Simulation summary

formula & symmetry & case & theory & remark & result & lab value \\
\hline
Pt2BeGa & Fm-3m & - & optB88-vdW & - & average DOS within approximately ±0.2 eV of the Fermi level 0.450 states/eV per atom; ⟨v_F⟩ 7.560 10⁵ m/s & - \\
MgZn7O8 & Cm & +2% uniaxial strain along [100] & PBE+D3(BJ) & - & effective mass of electrons 0.19 m₀ & - \\
WSe2 & - & sheet, +4% biaxial strain in its plane & rSCAN & - & IP 5.41 eV & - \\
A15 V3Ge & Pm-3n & - & PET-OMAD-S (machine-learned potential) & without LO-TO splitting & maximum zone-center phonon frequency (no LO-TO splitting) 266 cm⁻¹ & - \\
WZrO5 & No. 31 & +2.4% biaxial strain in the (010) plane & DFT-PBEsol & - & orientationally averaged effective hole mass (harmonic average) 2.647 m₀; strain-induced change in total energy 16.77 meV atom⁻¹; average in-plane stress (tensile positive) 7.415 GPa & - \\
Na4SSe & P4/mmm & -2% biaxial strain in the (001) plane & AM05 & - & calculated band gap 2.34 eV & - \\
rutile (TiO2) & - & - & HSEsol & - & calculated minimum direct energy gap 3.379 eV & smallest direct gap 3.2 eV (rutile) \\
YSc5N6 & No. 123 & - & PET-OMat-S+D3(BJ) (machine-learned potential) & - & elastic stiffness coefficient c44 151.2 GPa; ν_H 0.188; polycrystalline longitudinal elastic wave velocity v_l 9.192 km/s; v_t (polycrystal) 5.696 km/s; Θ_D (elastic) 821.2 K & - \\
Cd3Na2Se4 & No. 215 & - & PET-OMat-S (machine-learned potential) & without LO-TO splitting & maximum zone-center phonon frequency (no LO-TO splitting) 249 cm⁻¹ & - \\
VWCN & No. 6 & on the lattice of WNbCN & TPSS & - & calculated band gap 0.00 eV & - \\
InB5N4P2 & No. 8 & - & DFT-PBE & doubtful: so small a gap may close between the k-points & calculated band gap 0.03 eV & - \\
Ga3AlN3P & Cm & -2% uniaxial strain along [001] & DFT-PBEsol & - & distance from aluminum to the furthest atom in its first coordination sphere 1.937 Å; mean lateral strain ε_lat 0.466 % & - \\
Sn2ZrHfPb4O12 & No. 38 & +1% biaxial strain in the (100) plane, other dimensions held & DFT-PBEsol & doubtful & effective mass of electrons 0.47 m₀ & - \\
K3Fe2NiF9 & P4/mmm & - & DFT-r2SCAN & - & net magnetization 0.41 μB/atom & - \\
AlScYN3 & No. 44 & +3.6% uniaxial strain along [001] & DFT-r2SCAN & - & orientationally averaged effective hole mass (harmonic average) 0.409 m₀; strain-induced change in total energy 16.10 meV atom⁻¹; axial stress under uniaxial loading (tensile positive) 12.11 GPa & - \\
Al6P5As & No. 21 & - & PET-OMat-S (machine-learned potential) & - & G_Hill 45.76 GPa; Hill Young's modulus E_H 115.3 GPa; ν_H 0.260; Vickers hardness (empirical model) 6.909 GPa; polycrystalline longitudinal elastic wave velocity v_l 7.443 km/s; v_t (polycrystal) 4.240 km/s & - \\
epsilon-Ti2N & No. 136 & +0.5% biaxial strain in the (001) plane & PET-OMat-S (machine-learned potential) & - & strain-induced change in total energy 0.868 meV atom⁻¹; average in-plane stress (tensile positive) 2.244 GPa & - \\
MnFeNi6 & Fm-3m & - & PET-OMat-S (machine-learned potential) & - & polycrystalline longitudinal elastic wave velocity v_l 5.986 km/s; v_t (polycrystal) 3.278 km/s; Θ_D (elastic) 487.0 K & - \\
AlBN2 & No. 156 & -4.5% biaxial strain in the (0001) plane, other dimensions held & DFT-PBE & - & average nearest-neighbor distance ⟨d_NN⟩ 1.633 Å; minimum distance from N to its nearest neighbors 1.510 Å; distance from nitrogen to the furthest atom in its first coordination sphere 1.875 Å & - \\
AlGaIn2S6 & No. 187 & at 0.5 GPa & GW (G0W0@PBE) & - & calculated band gap 0.95 eV & - \\
Au2Pt3Ag & No. 5 & -0.8% biaxial strain in the (001) plane & DFT-r2SCAN & - & length of lattice vector a 4.883 Å; unit cell dimension b 8.497 Å; lattice constant c 4.883 Å; D_calc 18.62 g/cm3; average nearest-neighbor distance ⟨d_NN⟩ 2.779 Å; minimum distance from Ag to its nearest neighbors 2.801 Å & - \\
CuCl2 & - & sheet, +0.5% biaxial strain in its plane & DFT-PBE & doubtful & calculated band gap 0.24 eV & - \\
MoSSe & P-6m2 & +5.4% shear strain between [1-100] and [11-20] & PBE+D3(BJ) & - & calculated minimum direct energy gap 0.860 eV & - \\
AgW3 & No. 10 & - & PET-MAD-S 1.6 (machine-learned potential) & - & volume per atom 16.2 Å³/atom & - \\